Calculated properties

P6$_{3}$/mmc WB$_{2}$(0001) on top of P2$_{1}$/c Ca$_{3}$WO$_{6}$(010)
functional: r2SCAN+rVV10
remark: this method failed a lab check: work of separation
interface separation energy: 2.19 J m-2

Li(110) on PtCoO$_{2}$(11$\bar{2}$0) (delafossite type)
functional: r2SCAN+rVV10
remark: this method failed its lab check
work of interfacial separation per unit area: 2.87 J m-2
work of adhesion (capped at twice the metal surface energy): 1.10 J m-2
Young–Dupré contact angle: 0 deg

Pnnm CuSe$_{2}$(010) on top of I4/mcm Fe$_{2}$B(001)
functional: r2SCAN+rVV10
interface separation energy: 2.18 J m-2
shortest interatomic distance across the interface: 2.02 Å
ΔΦ (CuSe$_{2}$ relative to Fe$_{2}$B): -0.04 eV

Fm$\bar{3}$m ZrB$_{12}$(100) on top of I4$_{1}$/amd TiO$_{2}$(112)
functional: r2SCAN+rVV10
remark: this method failed a lab check: work of separation
interface separation energy: 1.65 J m-2

P6$_{3}$/mcm Hf$_{5}$Al$_{3}$N(0001) on top of P6$_{3}$mc CdS(10$\bar{1}$0)
functional: r2SCAN+rVV10
remark: this method failed a lab check: work of separation
interface separation energy: 2.47 J m-2

Fddd Ag2SO4(011) on C2/m Gd3BiO3(100)
functional: r2SCAN+rVV10
interface separation energy: 1.66 J m-2
shortest interatomic distance across the interface: 2.29 Å
interface dipole: 1.56 eV

P-6m2 TaN(10-10) on Fm-3m Li2Se(110)
functional: r2SCAN+rVV10
remark: this method failed a lab check: work of separation
interface separation energy: 0.66 J m-2

CuZn(110) on La2SiO5(−101) (X1 oxyorthosilicate structure)
functional: r2SCAN+rVV10
remark: this method failed a lab check: a work of adhesion's change between two substrates
work of interfacial separation per unit area: 0.91 J m-2
work of adhesion (capped at twice the metal surface energy): 0.91 J m-2
Young–Dupré contact angle: 116 deg